triclinic C₁₃H₈AgF₃N₂O₃S₂ (space group P-1, no. 2), chlorine-on-fluorine substitution (Cl_F), 2i site, fractional coordinates 0.33, 0.92, 0.91, in equilibrium with the competing phases the host would decompose into by r2SCAN+rVV10 with HSE06 band edges → formation energy at the VBM for charge state 0 0.58 eV
monoclinic C₁₀H₁₄Cl₂N₄O₇P₂ (space group C2/c, no. 15), fluorine-on-oxygen substitution (F_O), Wyckoff site 8f, x = 0.16, y = 0.3, z = 0.78, chemical potentials fixed by the decomposition phases by r2SCAN+rVV10 with HSE06 band edges (remark: further charges may be stable) → formation energy at the VBM for charge state +1 -0.71 eV